DFT results

When ordered TaW0.25Mo0.75 [Pmmm, #47] is calculated with r²SCAN, the ε″ (interband, 0.5 eV) is 44, the ε″ (interband, 0.75 eV) is 30, the ε″ (interband, 1 eV) is 26, the ε″ (interband, 1.25 eV) is 27, the ε″ (interband, 1.5 eV) is 22 and the ε″ (interband, 2 eV) is 15.

We ran r²SCAN on ErRh3Si2 [P6/mmm, #191] and found that its ε″ (interband, 0.5 eV) is 40, its ε″ (interband, 0.75 eV) is 42, its ε″ (interband, 1 eV) is 34, its ε″ (interband, 1.25 eV) is 21, its ε″ (interband, 1.5 eV) is 18 and its ε″ (interband, 2 eV) is 16.

We ran r²SCAN on AuCa3Pd2 [Cmmm, #65] and found that its ε″ (interband, 3 eV) is 4.3 and its ε″ (interband, 5 eV) is 4.2.

When Sr2Zn3 [Cmce, #64] is calculated with r²SCAN, the ε″ (interband, 3 eV) is 6.6 and the ε″ (interband, 5 eV) is 3.4.

When SeTa2 [C2/m, #12] is calculated with r²SCAN, the ε″ (interband, 3 eV) is 14 and the ε″ (interband, 5 eV) is 12.

When Nb4RhTa3 [P4/mmm, #123] is calculated with r²SCAN, the ε″ (interband, 3 eV) is 16 and the ε″ (interband, 5 eV) is 15.

When Mo4Nb3 [R-3, #148] is calculated with r²SCAN, the ε″ (interband, 0.5 eV) is 39, the ε″ (interband, 0.75 eV) is 34, the ε″ (interband, 1 eV) is 30, the ε″ (interband, 1.25 eV) is 32, the ε″ (interband, 1.5 eV) is 32 and the ε″ (interband, 2 eV) is 21.

When Ca5CdPb3 [P6_3/mcm, #193] is calculated with r²SCAN, the ε″ (interband, 0.5 eV) is 42, the ε″ (interband, 0.75 eV) is 15, the ε″ (interband, 1 eV) is 13, the ε″ (interband, 1.25 eV) is 18, the ε″ (interband, 1.5 eV) is 24 and the ε″ (interband, 2 eV) is 16.

We ran r²SCAN on CaPd2Zn2 [I4/mmm, #139] and found that its ε″ (interband, 3 eV) is 5.8 and its ε″ (interband, 5 eV) is 4.3.

When Ba4MnTa3O12 [Im-3m] is calculated with r²SCAN+U, the ε″ (interband, 0.5 eV) is 0.51, the ε″ (interband, 0.75 eV) is 0.00, the ε″ (interband, 1 eV) is 0.01, the ε″ (interband, 1.25 eV) is 0.35, the ε″ (interband, 1.5 eV) is 0.95 and the ε″ (interband, 2 eV) is 0.46.

We ran r²SCAN on La4InSnN [Cmcm] and found that its ε″ (interband, 0.5 eV) is 28, its ε″ (interband, 0.75 eV) is 31, its ε″ (interband, 1 eV) is 29, its ε″ (interband, 1.25 eV) is 21, its ε″ (interband, 1.5 eV) is 17 and its ε″ (interband, 2 eV) is 13.

When CuHf3Mn2 [P4/mmm, #123] is calculated with r²SCAN, the ε″ (interband, 0.5 eV) is 70, the ε″ (interband, 0.75 eV) is 42, the ε″ (interband, 1 eV) is 26, the ε″ (interband, 1.25 eV) is 17, the ε″ (interband, 1.5 eV) is 14 and the ε″ (interband, 2 eV) is 11.

We ran r²SCAN on CuSiTb [P6_3/mmc, #194] and found that its ε″ (interband, 3 eV) is 7.6 and its ε″ (interband, 5 eV) is 11.

When AlGe3Sr4 [Pmm2, #25] is calculated with r²SCAN, the ε″ (interband, 3 eV) is 11 and the ε″ (interband, 5 eV) is 5.6.

We ran r²SCAN on PPt6Y2 [R-3m, #166] and found that its ε″ (interband, 0.5 eV) is 56, its ε″ (interband, 0.75 eV) is 47, its ε″ (interband, 1 eV) is 41, its ε″ (interband, 1.25 eV) is 31, its ε″ (interband, 1.5 eV) is 27 and its ε″ (interband, 2 eV) is 23.

When PdPt3Sn4Sr2 [P-4m2, #115] is calculated with r²SCAN, the ε″ (interband, 0.5 eV) is 51, the ε″ (interband, 0.75 eV) is 59, the ε″ (interband, 1 eV) is 40, the ε″ (interband, 1.25 eV) is 25, the ε″ (interband, 1.5 eV) is 20 and the ε″ (interband, 2 eV) is 11.